Simulation summary

According to RPBE ΔSCF on r2SCAN+rVV10 geometries, a C atom (bonded to 3 H and C; one of 4 alike) of intact adsorbed Zr(NEtMe)4 on uncovered (111) face of copper (0.67 nm⁻² coverage) (remark: not checked against measurements; the hole is probably overscreened in this small cell; a charge-transfer final state, so the main line may lie higher) has a core-level C 1s binding-energy shift (relative to C bonded to 3 H and C in gaseous Zr(NEtMe)4, after adding the adsorbate-free surface's work function) of 0.21 eV.
According to r2SCAN meta-GGA, the nearest metal to an H on metal at an O vacancy holding one H (charge -1; with two electrons trapped on metals) in InGaZnO4 (amorphous) (remark: such values missed their lab check, which had only other elements; a learned potential made the glass; most sites may ionize in a larger cell; some sites include a lasting rearrangement of the glass; most sites are probably less stable than at charge +1) has an unsigned ¹¹⁵In QCC (C_Q), avg. of 16 In sites of 295 MHz, a minimum magnitude of the ¹¹⁵In quadrupolar coupling constant C_Q over 16 In sites of 93 MHz, a largest ¹¹⁵In NMR quadrupolar coupling magnitude C_Q among 16 sites where the atom in question is indium of 451 MHz, a site-to-site variation in the absolute ¹¹⁵In quadrupole coupling constant C_Q (1σ, 16 indium sites) of 91 MHz, a size of the quadrupole coupling C_Q of ¹¹⁵In, mean over the 7 sites where it's bonded to 4 O and 1 H of 276 MHz and a size of the quadrupole coupling C_Q of ¹¹⁵In, mean over the 7 sites where it's bonded to 5 O and 1 H of 281 MHz.
At the r2SCAN+rVV10 level, a shorted FeCAP made of (001)-oriented Pca21 ZrO2 and (111)-oriented, titanium-terminated TiN electrodes (8 cation planes thick, rock-salt TiN strained to fit the film, abrupt single-domain model, polarization counted from cubic fluorite, with 1/2 N added for each outermost cation at its top interface, polarized toward the top interface, at the interface that the polarization points toward) (remark: not checked against measurements; the film reconstructed here) shows an areal density of Zr(film)–Ti(electrode) contacts of 22.5 per nm², a shortest Zr(film)–Ti(electrode) distance of 2.87 Å and an average Zr(film)–Ti(electrode) contact distance of 3.28 Å.
At the r2SCAN + T-matrix level, Rh on Si's site in 3C-SiC (space group F-43m) (charge +1) (remark: not checked against measurements; the defect's scattering is probably a little low; a charged defect's resonance can depend on the cell's size) shows a lowest-lying phonon scattering resonance frequency, phase-shift derived, sharp or broad of 4.6 THz.